Calculations on a C atom (in C10H29N4Ta; bonded to 3 H and C; one of 3 alike) of reacted Ta(NtBu)(NMe2)3 (turned into C10H29N4Ta (with H2 from the slab, on O)) on α-cristobalite SiO$_2$(101) surface with 4.9 single silanol groups per nm² (θ = 0.61 nm⁻²) with PBEsol ΔSCF on r2SCAN+rVV10 geometries (remark: not checked against measurements; other products may be lower) yield a core-level C 1s binding-energy shift (relative to C bonded to 3 H and C in gaseous Ta(NtBu)(NMe2)3) of 0.60 eV.
Calculations on a C atom (bonded to 3 H and C) of intact adsorbed Pt(MeCp)Me3 on bare (001) surface of C54-TiSi$_2$ (θ = 0.64 nm⁻²) with PBEsol ΔSCF on r2SCAN+rVV10 geometries (remark: not checked against measurements; the thin slab distorts; the surface is metastable, as it has a lower form; partly dissociated, with a bond stretched by over 18%; at best metastable, as a reacted form is lower) yield a core-level C 1s binding-energy shift (relative to C bonded to 3 H and C in gaseous Pt(MeCp)Me3, after adding the adsorbate-free surface's work function) of -1.84 eV.
With PBEsol ΔSCF on r2SCAN+rVV10 geometries, we obtain for a C atom (in C5H9O2; bonded to 3 H and C; one of 2 alike) of reacted acetylacetone (enol) (turned into C5H9O2 (with H from the slab, on Si)) on Si(100)-(2×1):H with H–Si–Si–H dimers (θ = 0.85 nm⁻²) (remark: not checked against measurements; other products may be lower) a C 1s BE shift from Hacac vapor (reference atom: C bonded to 3 H and C, heavy-neighbor distance 1.50 Å) of -1.67 eV.
With RPBE ΔSCF on r2SCAN+rVV10 geometries, we obtain for a C atom (bonded to H, 2 C and Zr; one of 5 alike) of intact adsorbed ZrCp(NMe2)3 on Ir(111) surface with a 1/4 ML (2×2) oxygen overlayer in fcc hollow sites (θ = 0.98 nm⁻²) (remark: not checked against measurements) a core-level C 1s binding-energy shift (relative to C bonded to H, 2 C and Zr in gaseous ZrCp(NMe2)3, after adding the adsorbate-free surface's work function) of 0.19 eV.
With HSE06 ΔSCF on r2SCAN+rVV10 geometries, we obtain for a C atom (bonded to 3 H and C) of intact adsorbed EtI on ($\bar{1}$11)-oriented monoclinic HfO$_2$ after surface hydroxylation (2.3 × 10¹⁴ terminal and 2.3 × 10¹⁴ bridging OH groups/cm²) (θ = 0.76 nm⁻²) (remark: not checked against measurements) a core-level C 1s binding-energy shift (relative to C bonded to 3 H and C in gaseous EtI) of -0.92 eV.
Calculations on a C atom (bonded to 3 Si at 1.78 to 1.81 Å; 1.9 Å from the defect's centre; 1.2 Å into the 4H-SiC from the interface) at interstitial H (charge -1; 0.6 Å into the amorphous SiO2 from the interface) in a stack of SiO$_2$/4H-SiC(1$\bar{1}$00) stack with r2SCAN ΔSCF on HSE06 geometries (remark: atoms' shifts narrowly missed their lab check; one small model of the interface; the H stays a proton, with its electrons on the stack's own atoms) yield a C 1s core-level shift relative to the mean binding energy inside defect-free 4H-SiC of -2.01 eV.
Calculations on a C atom (bonded to 3 F, and to Cu of the surface) of intact adsorbed CF3 on bare Cu(111) (coverage 1.14 per nm²) with r2SCAN ΔSCF on r2SCAN+rVV10 geometries (remark: not checked against measurements) yield a C 1s binding energy shift relative to C bonded to 4 H in gas-phase CH$_4$, with the work function of the adsorbate-free surface added of 3.06 eV, an initial-state C 1s binding energy shift (vs. C bound to 4 H in gaseous CH$_4$, work function of the adsorbate-free surface added) of 6.52 eV and a C 1s binding-energy shift due to final-state effects, relative to carbon bonded to 4 hydrogen atoms in gaseous CH$_4$, after adding the work function of the surface without adsorbates of -3.46 eV.
Calculations on a C atom (in CH3; bonded to 3 H, and to 3 Ru of the surface) of reacted ZnMe2 (split into CH3Zn (on Ru) and CH3 (on Ru)) on pristine Ru(0001) (θ = 0.99 nm⁻²) with r2SCAN ΔSCF on r2SCAN+rVV10 geometries (remark: not checked against measurements; other products may be lower) yield a core-level C 1s binding-energy shift (relative to C bonded to 3 H and Zn in gaseous ZnMe2, after adding the adsorbate-free surface's work function) of -0.43 eV, an initial-state part of the C 1s shift (relative to C bonded to 3 H and Zn in gaseous ZnMe2, after adding the adsorbate-free surface's work function) of 2.71 eV and a final-state (screening) part of the C 1s shift (relative to C bonded to 3 H and Zn in gaseous ZnMe2, after adding the adsorbate-free surface's work function) of -3.14 eV.
With PBEsol ΔSCF on r2SCAN+rVV10 geometries, we obtain for a C atom (bonded to 3 H and C; 3.1 Å above the adsorbate-free surface's top heavy atom) of intact adsorbed Ru(EtCp)2 on bare α-Al2O3(0001) (coverage 0.73 per nm²) (remark: not checked against measurements) a core-level C 1s binding-energy shift (relative to C bonded to 3 H and C in gaseous Ru(EtCp)2) of -0.04 eV.
Calculations on a C atom (in C10H14CuO4; bonded to O and 2 C, and to Mo of the surface; one of 2 alike) of the adsorbed product of the step Cu(acac)2 → Cu(acac)* + acac* on pristine Mo(110) (θ = 0.89 nm⁻²) with RPBE ΔSCF on r2SCAN+rVV10 geometries (remark: not checked against measurements; the product may have lower forms) yield a C 1s binding energy shift relative to C bonded to 4 H in gas-phase CH$_4$, with the work function of the adsorbate-free surface added of -0.47 eV.